r2SCAN meta-GGA gives Li2PbBeO4 in I-4 a calculated E_g^dir (with SOC) of 2.08 eV. r2SCAN+rVV10 predicts that Na3GeTe3 in P21/c has a calculated E_g^dir (with SOC) of 1.57 eV. r2SCAN meta-GGA gives TlScSnF6 in P3 a calculated E_g^dir (with SOC) of 4.85 eV. r2SCAN meta-GGA predicts that PbZnSiO4 in Pna21 has a calculated E_g^dir (with SOC) of 3.62 eV. r2SCAN+rVV10 gives Cs2RbPaSe4 in P2/m a calculated E_g^dir (with SOC) of 1.24 eV. r2SCAN+rVV10 predicts that Sr4Bi2O in P21/m has a calculated E_g^dir (with SOC) of 0.14 eV. r2SCAN+rVV10 gives Li2PbThSe4 in P2/m a calculated E_g^dir (with SOC) of 1.75 eV. r2SCAN meta-GGA gives TlBa4SbO8 in Cmmm a calculated E_g^dir (with SOC) of 2.83 eV. r2SCAN+rVV10 predicts that Ba2LaPaS6 in P21/c has a calculated E_g^dir (with SOC) of 2.15 eV. r2SCAN meta-GGA predicts that K3Ce2NpN6 in C2/m has a calculated E_g^dir (with SOC) of 0.85 eV. r2SCAN+rVV10 predicts that LiInTeSe in I212121 has a calculated E_g^dir (with SOC) of 1.77 eV. r2SCAN+rVV10 predicts that Na5SbS4Cl2 in Amm2 has a calculated E_g^dir (with SOC) of 2.70 eV. r2SCAN+rVV10 predicts that BiAsSe3 in P21/m has a calculated E_g^dir (with SOC) of 0.80 eV. r2SCAN meta-GGA gives RaPtPoO6 in P312 a calculated E_g^dir (with SOC) of 1.44 eV. r2SCAN meta-GGA gives Li2PbMg3O6 in C2/m a calculated E_g^dir (with SOC) of 2.79 eV. r2SCAN meta-GGA gives Tl2Ba2O5 in Pnma a calculated E_g^dir (with SOC) of 0.77 eV. r2SCAN meta-GGA predicts that AcSbF8 in P21/m has a calculated E_g^dir (with SOC) of 4.77 eV. r2SCAN+rVV10 gives Ag3TaSe4 in P-43m a calculated E_g^dir (with SOC) of 2.26 eV. r2SCAN meta-GGA gives Na4Li2SnO5 in I4mm a calculated E_g^dir (with SOC) of 2.97 eV. r2SCAN meta-GGA gives Na4InSbO6 in C2 a calculated E_g^dir (with SOC) of 3.21 eV. r2SCAN+rVV10 predicts that Au2InAsSe4 in P1 has a calculated E_g^dir (with SOC) of 1.15 eV. r2SCAN+rVV10 predicts that K2HI in Pnma has a calculated E_g^dir (with SOC) of 4.02 eV. r2SCAN meta-GGA predicts that K2SnF6·H2O in Fddd has a calculated E_g^dir (with SOC) of 5.19 eV. r2SCAN+rVV10 gives Tl4Sn5S12 in P-1 a calculated E_g^dir (with SOC) of 1.59 eV. In the lab, it shows a band gap of 1.51 eV. r2SCAN meta-GGA gives SnSb2O6 in P-31m a calculated E_g^dir (with SOC) of 2.00 eV. r2SCAN+rVV10 predicts that K5PaS5 in C2/m has a calculated E_g^dir (with SOC) of 2.00 eV. r2SCAN+rVV10 gives RaHgBr4 in I41/amd a calculated E_g^dir (with SOC) of 2.60 eV. r2SCAN+rVV10 gives Tl2CaMgCl6 in C2/m a calculated E_g^dir (with SOC) of 4.15 eV. r2SCAN meta-GGA predicts that CsXeF7 in P213 has a calculated E_g^dir (with SOC) of 3.52 eV. r2SCAN+rVV10 predicts that Bi2AlS4Br in C2/m has a calculated E_g^dir (with SOC) of 1.78 eV. r2SCAN+rVV10 predicts that KLiWS4 in P21/m has a calculated E_g^dir (with SOC) of 1.92 eV. r2SCAN+rVV10 predicts that TlGaBr3 in P21/c has a calculated E_g^dir (with SOC) of 3.28 eV.